Computed values

Zr2In2C in P-3m1, trigonal by r²SCAN → net moment 0.00 μB/atom
CaSc7V7O28(SO4) in I222, orthorhombic by HSE06 → net moment 0.00 μB/atom
NaNbN2 in R-3m, rhombohedral by HSE06 → net moment 0.00 μB/atom
Ti2MoB4C in R3m, rhombohedral by r²SCAN → net moment 0.00 μB/atom
NaGe10MoTe8Se4 in P3m1, trigonal by HSEsol → net moment 0.12 μB/atom
Na3BiO4 in P2/c, monoclinic by HSE06 → net moment 0.00 μB/atom
Ru2HfGa in Fm-3m by r²SCAN → net moment 0.00 μB/atom
Hf2AlN MAX phase in P63/mmc by r²SCAN → net moment 0.00 μB/atom
LaTaN2 in R-3m by r²SCAN → net moment 0.00 μB/atom
RbRa27In24OSe19 in Cm by r2SCAN+rVV10 → net moment 0.00 μB/atom
MnIrSi in Pnma, orthorhombic by r²SCAN → net moment 0.00 μB/atom
Mg2Al6B2C5 in R-3c, rhombohedral by r²SCAN → net moment 0.00 μB/atom
CuTaF6 in R-3 by r²SCAN → net moment 0.00 μB/atom
Sc3HfZrCN4 in I4mm by r²SCAN → net moment 0.00 μB/atom
Rb2Zn2O3 in C2/m, monoclinic by HSE06 → net moment 0.00 μB/atom
MoGeSi in P4/nmm, tetragonal by rev-vdW-DF2 → net moment 0.00 μB/atom